DFT results

At the HSE06 level, UVC2 (Pnma) (+1.5% uniaxial strain along [001]) shows a mean density of states in a window of roughly ±0.4 eV centred on EF of 0.554 states/eV per atom.

According to r2SCAN, Ni2AgPb (P4/mmm) has a mean density of states in a window of roughly ±0.4 eV centred on EF of 0.600 states/eV per atom, a polycrystalline shear modulus in the Voigt-Reuss-Hill approximation of 32.94 GPa, a polycrystalline Young's modulus (Hill) of 91.16 GPa, a maximum zone-centre vibrational frequency of the computational cell of 191.5 cm-1, a relative energy vs. the I4/mmm polymorph of 36.58 meV/atom and a Hill-averaged Poisson ratio of 0.384.

According to r2SCAN, YMn2SnSi (I4mm) (-1% uniaxial strain along [110]) has a mean density of states in a window of roughly ±0.4 eV centred on EF of 0.490 states/eV per atom and a largest on-site spin moment of 2.610 μ_B.

According to PBEsol, AlGaB4 (C2/m) has a mean density of states in a window of roughly ±0.4 eV centred on EF of 0.138 states/eV per atom and an energy relative to the Immm ordering of 2.892 meV/atom.

At the HSE06 level, Ti5Al11 (P4mm) (+3.6% uniaxial strain along [110], other dimensions held) shows a mean density of states in a window of roughly ±0.4 eV centred on EF of 0.318 states/eV per atom.

According to PBEsol, Ta3Au3Zn3Al2Ga (P-1) has a mean density of states in a window of roughly ±0.4 eV centred on EF of 0.402 states/eV per atom.

According to r2SCAN, Zr3TaSe8 (R-3m) has a mean density of states in a window of roughly ±0.4 eV centred on EF of 0.321 states/eV per atom.

At the r2SCAN level, Cu2ZnSiTe4 (Aem2) shows a mean density of states in a window of roughly ±0.4 eV centred on EF of 0.185 states/eV per atom.

At the optB86b-vdW level, Ta3CuAu2Zn6 (Cmmm) shows a mean density of states in a window of roughly ±0.4 eV centred on EF of 0.376 states/eV per atom.

At the HSE06 level, UWB4 (Cmmm) shows a mean density of states in a window of roughly ±0.4 eV centred on EF of 0.264 states/eV per atom, a spin polarization P close to the Fermi level of -7.80 % and a largest on-site spin moment of 1.557 μ_B.

At the r2SCAN level, NbTa5Mo6 (Immm) shows a mean density of states in a window of roughly ±0.4 eV centred on EF of 0.730 states/eV per atom.

At the LDA level, Ga2AlNAs2 (P3m1) (on the lattice of Ga2AlNP2) shows a mean density of states in a window of roughly ±0.4 eV centred on EF of 0.083 states/eV per atom.

According to LDA, HfVPb3S10 (P3m1) has a mean density of states in a window of roughly ±0.4 eV centred on EF of 0.313 states/eV per atom, a spin polarization P close to the Fermi level of 53.73 % and a largest on-site spin moment of 1.329 μ_B.

According to WC, SnSi5 (P-3m1) has a mean density of states in a window of roughly ±0.4 eV centred on EF of 0.219 states/eV per atom.

According to HSE06, Hf2MnPt9 (P4/mmm) (spins alternating (100) planes) has a mean density of states in a window of roughly ±0.4 eV centred on EF of 0.424 states/eV per atom and a largest on-site spin moment of 4.460 μ_B.

According to r2SCAN+D3(BJ), Hf3TiSe5Te3 (P3m1) (+2.4% uniaxial strain along [1-100], other dimensions held) has a mean density of states in a window of roughly ±0.4 eV centred on EF of 0.262 states/eV per atom, a strain energy per atom of 4.657 meV/atom and a uniaxial stress (+ tensile, − compressive) of 2.346 GPa.

At the LDA level, Ti2VMoSe8 (Pmm2) shows a mean density of states in a window of roughly ±0.4 eV centred on EF of 0.527 states/eV per atom.

According to MVS, Cu12Zn3Sn (P4/mmm) (at 8 GPa) (remark: doubtful: the run may have ended in a false, metastable or unconverged electronic or spin state) has a mean density of states in a window of roughly ±0.4 eV centred on EF of 0.260 states/eV per atom.

According to PBEsol, Cr6SnSi (P-3) has a mean density of states in a window of roughly ±0.4 eV centred on EF of 0.817 states/eV per atom and an energy relative to the Pm-3 ordering of -16.91 meV/atom.

According to HISS, Zr2Fe8SiGe3 (Amm2) (spins ferromagnetic) has a mean density of states in a window of roughly ±0.4 eV centred on EF of 0.242 states/eV per atom, a spin polarization P close to the Fermi level of -36.66 % and a largest on-site spin moment of 3.186 μ_B.

According to HISS, Fe13Ge3 (Pm-3m) (+1.5% biaxial strain in the (001) plane) has a mean density of states in a window of roughly ±0.4 eV centred on EF of 0.238 states/eV per atom, a spin polarization P close to the Fermi level of -10.33 % and a largest on-site spin moment of 3.195 μ_B.

According to LAK, Pt2Si3 (P-4c2) has a mean density of states in a window of roughly ±0.4 eV centred on EF of 0.356 states/eV per atom.

According to PBEsol, RhNiAg2Al4 (Imm2) has a mean density of states in a window of roughly ±0.4 eV centred on EF of 0.314 states/eV per atom.

According to PBEsol, La2RhIn8 (P4/mmm) has a mean density of states in a window of roughly ±0.4 eV centred on EF of 0.412 states/eV per atom.